Gallium-site rhenium (Re_Ga) in wurtzite gallium(III) nitride (charge +3, spin 1/2, about Cs symmetry, nucleus: N with 1 Re at 1.86 Å and 3 Ga at 2.06 to 2.14 Å, 1.86 Å from the atom with the most spin) was studied in PBEsol on HSE06 geometries, where its a_iso(¹⁴N) equals -1.31 MHz, its ¹⁴N anisotropic hyperfine constant b (A∥ = a + 2b) equals 2.36 MHz and its net spin within the atom's Voronoi cell equals 0.046 electrons.

Within HSE06 hybrid DFT, boron-site magnesium (Mg_B) in h-boron nitride (No. 194) (at the measured lattice, charge 0, spin 1/2, about C1 symmetry, nucleus: N with 2 B at 1.42 to 1.43 Å and 1 Mg at 1.99 Å, with the most spin) is found to have an a_iso(¹⁴N) of 50.0 MHz, a ¹⁴N anisotropic hyperfine constant b (A∥ = a + 2b) of 31.6 MHz, an e²Qq/h (¹⁴N) of 3.35 MHz, an asymmetry parameter η of 0.43, a net spin within the atom's Voronoi cell of 0.611 electrons and an atomic s spin population ρs (PAW sphere) of 0.025 electrons.

Within HSE06 hybrid DFT, the silicon-vacancy pair (Si_Al–V_Al) in wurtzite aluminium nitride (No. 186) (charge -1, spin 1/2, about C1 symmetry, nucleus: N with 3 Al at 1.87 to 1.88 Å, with the most spin) is found to have an a_iso(¹⁴N) of 29.4 MHz, a ¹⁴N anisotropic hyperfine constant b (A∥ = a + 2b) of 37.4 MHz, an e²Qq/h (¹⁴N) of 5.51 MHz, an asymmetry parameter η of 0.04, a net spin within the atom's Voronoi cell of 0.830 electrons and an atomic s spin population ρs (PAW sphere) of 0.021 electrons.

Within PBEsol on HSE06 geometries, the magnesium-oxygen pair (Mg_Si–O_i) in beta-trisilicon tetranitride (charge -1, spin 1/2, about Cs symmetry, nucleus: N with 1 O at 1.34 Å, 2 Si at 1.79 Å and 1 Mg at 2.22 Å, 1.34 Å from the atom with the most spin) is found to have an a_iso(¹⁴N) of 8.89 MHz, a ¹⁴N anisotropic hyperfine constant b (A∥ = a + 2b) of 12.6 MHz, an e²Qq/h (¹⁴N) of 4.00 MHz and a net spin within the atom's Voronoi cell of 0.243 electrons.